A neutral Cu-on-Ca antisite in tetragonal Ca₂CuN₂ (space group I4/mmm) (25-atom cell, from the pure elements) was studied in LDA (remark: doubtful: it includes the strain energy of another functional's geometry), where its formation energy E_f equals 4.51 eV. Within r²SCAN+D4, the neutral F vacancy (5-fold site) in tetragonal AgCs₂F₅ (space group P4/mmm) (32-atom cell, from the pure elements) is found to have a formation energy E_f of 1.79 eV. The neutral Se vacancy (next to 2 Ac, 3 Na and 1 Y) in monoclinic AcNa₂Se₄Y (space group P2/m) (32-atom cell, from the pure elements) was studied in HSE06 (remark: doubtful: it includes the strain energy of another functional's geometry), where its formation energy E_f equals 4.72 eV. Within mBEEF, a neutral Kr interstitial in rhombohedral Au₃RbSi (space group R3) (35-atom cell, from the pure elements) (remark: doubtful: it includes the strain energy of another functional's geometry) is found to have a formation energy E_f of 3.33 eV. Within PET-OMAD-S (machine-learned potential), a neutral Ir-on-Mo antisite in tetragonal Ir₃MoTi₄ (space group I4/mmm) (32-atom cell, from the pure elements) is found to have a formation energy E_f of -0.21 eV. The neutral Mo vacancy in tetragonal MoRu₃Ti₄ (space group P4/mmm) (32-atom cell, from the pure elements) was studied in HSE06 (remark: doubtful: it includes the strain energy of another functional's geometry), where its formation energy E_f equals 1.94 eV. A neutral Ga-on-As antisite (site 3 of 3) in GaAl5P3As3 (space group Pm) (24-atom cell, from the pure elements) was studied in HSE06 (remark: doubtful: it includes the strain energy of another functional's geometry), where its formation energy E_f equals 3.60 eV. A neutral H interstitial in monoclinic CuP₂ (space group P2₁/c) (24-atom cell, Cu-rich) was studied in r2SCAN (remark: doubtful: it includes the strain energy of another functional's geometry), where its formation energy E_f equals 1.56 eV. Within PBEsol, a neutral Pt-on-Co antisite (site 1 of 2) in IrCo6Pt (space group P-6m2) (24-atom cell, from the pure elements) is found to have a formation energy E_f of 0.22 eV. Within r²SCAN+SOC, a neutral In-on-Ag antisite (next to 12 Ag) in Au3Ag5In4 (space group P3m1) (48-atom cell, from the pure elements) (remark: doubtful: it includes the strain energy of another functional's geometry) is found to have a formation energy E_f of -0.39 eV. Within PBEsol, a neutral H interstitial in monoclinic C₅SiTa₅Ti (space group Cm) (36-atom cell, from the pure elements) is found to have a formation energy E_f of 0.21 eV. A neutral Rh-on-Ru antisite in tetragonal Al₃Rh₂Ru (space group P4/mmm) (24-atom cell, from the pure elements) was studied in PET-OMat-S (machine-learned potential), where its formation energy E_f equals -0.98 eV. Within rVV10, the neutral Ga vacancy (site 2 of 3) in hexagonal AlGa₃Se₄ (space group P6₃mc) (48-atom cell, from the pure elements) is found to have a formation energy E_f of 2.56 eV. Within PBEsol, a neutral Ca vacancy in CaLaPd2As2 (space group P-3m1) (24-atom cell, from the pure elements) is found to have a formation energy E_f of 4.15 eV. Neutral interstitial O in cubic K₂O₆SnTa (space group Fm-3m) (30-atom cell, from the pure elements) was studied in r2SCAN, where its formation energy E_f equals 1.83 eV. Within PBEsol, a neutral Ba-on-Li antisite in tetragonal Ba₂H₆LiNa (space group P4/mmm) (40-atom cell, from the pure elements) is found to have a formation energy E_f of 3.21 eV. Within LDA, the neutral Se vacancy (4-fold site) in monoclinic La₂Se₃ (space group P2₁/m) (30-atom cell, Se-rich) (remark: doubtful: it includes the strain energy of another functional's geometry) is found to have a formation energy E_f of 2.82 eV. The neutral Si vacancy (5-fold site) in tetragonal Al₄Ba₂GeSi₃ (space group P-4m2) (30-atom cell, from the pure elements) was studied in PBEsol, where its formation energy E_f equals 1.83 eV. A neutral Zr-on-Ca antisite in CaY2ZrP4 (space group P2/m) (32-atom cell, from the pure elements) was studied in r²SCAN+D3(BJ), where its formation energy E_f equals -1.04 eV. Within HSE06, a neutral Ti-on-W antisite (site 1 of 2) in trigonal N₂TiW (space group P3m1) (32-atom cell, from the pure elements) (remark: doubtful: it includes the strain energy of another functional's geometry) is found to have a formation energy E_f of -2.54 eV. The neutral Pt vacancy in trigonal HfO₆Pt₂ (space group P-31m) (27-atom cell, from the pure elements) was studied in MACE-MPA-0+D3(BJ) (machine-learned potential), where its formation energy E_f equals 3.13 eV. A neutral O interstitial in SrHfP2O8 (space group C2/m) (36-atom cell, from the pure elements) was studied in HSE06, where its formation energy E_f equals 1.88 eV. Within PBEsol, a neutral Ga-on-As antisite (site 4 of 4) in Ga3B5N4As4 (space group Cm) (32-atom cell, from the pure elements) is found to have a formation energy E_f of 0.02 eV. Within r2SCAN, a neutral Cs interstitial in CsTe2O6 (space group Fd-3m) (36-atom cell, from the pure elements) is found to have a formation energy E_f of 1.13 eV. The neutral Nb vacancy (next to 4 As and 2 P) in monoclinic AsNb₂P (space group Pc) (32-atom cell, from the pure elements) was studied in PBEsol, where its formation energy E_f equals 4.02 eV. Within SevenNet-l3i5 (machine-learned potential), the neutral Ag vacancy (site 3 of 7) in orthorhombic Ag₁₄AuBi (space group Amm2) (32-atom cell, from the pure elements) is found to have a formation energy E_f of 0.53 eV. Within PBEsol, a neutral Y-on-Hf antisite in tetragonal GeHfY (space group P4/nmm) (24-atom cell, from the pure elements) is found to have a formation energy E_f of 0.49 eV. Within PET-OMat-S (machine-learned potential), a neutral He interstitial in SrCuGe (space group P-6m2) (24-atom cell, from the pure elements) is found to have a formation energy E_f of 0.35 eV. A neutral C interstitial in triclinic MoTa₇ (space group P-1) (32-atom cell, Ta-rich) was studied in PBEsol, where its formation energy E_f equals -1.04 eV. A neutral S vacancy (next to 1 Ga, 1 Mg and 2 Y) in MgYGaS4 (space group Imma) (28-atom cell, from the pure elements) was studied in PBEsol, where its formation energy E_f equals 2.98 eV. A neutral C interstitial in cubic AlGeTa₆ (space group Pm-3) (32-atom cell, from the pure elements) was studied in HSE06 (remark: doubtful: it includes the strain energy of another functional's geometry), where its formation energy E_f equals 0.83 eV. A neutral Hf-on-Sn antisite (site 1 of 2) in monoclinic GeHfO₈Sn₂ (space group Cm) (36-atom cell, from the pure elements) was studied in SevenNet-0 (machine-learned potential), where its formation energy E_f equals -5.59 eV.